corundum (alumina), fluorine-on-oxygen substitution paired with a fluorine-on-oxygen substitution, energetically preferred configuration in each charge state; HSE (remark: not checked against measurements); formation enthalpy change ΔH_f of the defect (q = -2, E_F = E_VBM) at -1.5% hydrostatic volumetric strain: 348 meV; formation enthalpy change ΔH_f of the defect (q = -2, E_F = E_VBM) at +1.5% hydrostatic volumetric strain: -357 meV; E_form(ε_biax = -2%) − E_form(ε_biax = 0), (001) plane, q = -2, E_F = E_V: 605 meV; formation energy at -1% strain under [100] uniaxial stress relative to the unstrained crystal, charge state -2, energetically most favourable orientation, Fermi level at the valence band maximum: 27 meV; formation energy at +1% strain under [100] uniaxial stress relative to the unstrained crystal, charge state -2, energetically most favourable orientation, Fermi level at the valence band maximum: -321 meV
amorphous SiO2 with 4.1 Si-CH3 per nm², recoil ejection of Si(CH3)2 from the surface, recoil: 15.83 eV to whole Si(CH3)2, direction: outward normal, Si-O bonds to surface: 2, depth of group's Si below highest atom: 2.64 Å, cell: 1.45 nm², temperature: 0 K, one trajectory; r2SCAN molecular dynamics (remark: a learned potential made the glass); Si(CH3)2 kinetic energy perpendicular to the surface at 72.18 fs: 3.25 eV; Si(CH3)2 kinetic energy perpendicular to the surface at 89.35 fs: 1.97 eV; Si(CH3)2 kinetic energy perpendicular to the surface at 116.35 fs: 0.85 eV; Si(CH3)2 kinetic energy perpendicular to the surface at 150.71 fs: 0.54 eV; Si(CH3)2 kinetic energy perpendicular to the surface at 189.79 fs: 0.39 eV; Si(CH3)2 kinetic energy perpendicular to the surface at 233.27 fs: 0.36 eV
the aqueous oxidation of the Si-H bond of Si(SiH3)(NH2)(OH)-H (a cluster model of silicon with nitrogen) by HO2⁻, 3 further explicit waters, etchant at 1 mol/L, multistep oxidation; ωB97M-V/C-PCM//B3LYP-D4 (remark: this method missed its lab check; probably too high, as this functional overestimates saddles with a long O-O bond); second transition-state free energy at 25 °C for oxygen–hydrogen bond formation with hydrogen transfer and cleavage of the Si–H and O–O bonds, referenced to infinitely separated reactants: 43.3 kJ mol⁻¹
formation of Al(CH3CH(CH2)CH3)* and Br* from Al(CH3CH(CH2)CH3)Br* on the Al3Sc(111) surface terminated by aluminum and scandium; harmonic transition-state theory on optB88-vdW//rev-vdW-DF2 (remark: the same calculation in rev-vdW-DF2 missed its lab check on barriers); lg(k_fwd/s⁻¹) at 200 °C: 11.5; lg(k_fwd/s⁻¹) at 300 °C: 11.7; lg(k_fwd/s⁻¹) at 400 °C: 11.8; log10 of the reverse reaction rate per site in s⁻¹ at unit coverages and 300 °C: 11.4
gas-phase HfF2(NH3) fragmenting into HfF(NH3) and atomic fluorine; ωB97M-V//ωB97X-D3(BJ) (remark: not checked against measurements; the spin-orbit correction may lower a closed shell slightly too much); bond strength (BDE, 0 K): 6.71 eV
TiO2:La (rutile, 2 La_Ti + 1 V_O in 8 f.u.), lowest-energy configuration found, (110) film under +2% biaxial strain, space group P1, ideal rutile axes with a ≤ b, single domain, constant strain, 0 K; r2SCAN+rVV10 with PBEsol's Born charges and ε∞ (remark: this method missed its lab check; the rutile cell is partly reconstructed; for one orientation of the dopants; undoped rutile TiO2 comes out much too soft); minimum principal static relative permittivity: 13.9; intermediate principal static dielectric constant: 26.5; maximum static dielectric eigenvalue ε_max: 46.6
amorphous In-Ga-Zn oxide (In:Ga:Zn = 1:3:2), O atom (bonded to 1 Ga and 3 Zn; 3.54 Å from the defect) at an O vacancy holding one H (charge -1; as H on metal; the missing O was bonded to 1 In and 2 Ga; nearest metals Ga at 1.8 Å, Ga at 2.0 Å, Ga at 2.8 Å, In at 3.0 Å and Zn at 3.3 Å); r²SCAN (remark: such values missed their lab check; a learned potential made the glass; metals trap two of the electrons, and in HSE06 such forms are almost never as stable as charge +1; includes a lasting rearrangement of the glass); oxygen-17 quadrupolar coupling C_Q: 2.95 MHz; asymmetry parameter η of the electric field gradient tensor: 0.52
BSG oxide with a 4:15 B-to-Si atomic ratio (simulation cell Si30B8O72), reaction Si-O + H2O → Si-OH + H-O of one molecule with one Si-O bond, for one representative 1.63 Å Si–O bond, attacked Si coordinated by 4 O, leaving O by 2 Si, Si–O–Si angle 140°; r2SCAN+rVV10 (remark: the glass is a bond-switching model); zero-point vibrational energy correction for the pre-reactive complex with respect to the separated molecule and glass: 0.06 eV; ZPE of the transition state minus that of the free gas and the empty glass: 0.01 eV; change in zero-point energy on reaction (from the free molecule and the empty glass): 0.11 eV